With RPBE, we obtain for the (10-10) TlBiTe$_{2}$ surface (R-3m, no. 166) (7.9 Å slab) a CBM depth below vacuum of 4.14 eV.

With GGA-PBEsol, we obtain for the (100) surface of Si3GeSn2 (I-4m2) (8.3 Å film, hydrogen-capped) a CBM depth below vacuum of 3.64 eV.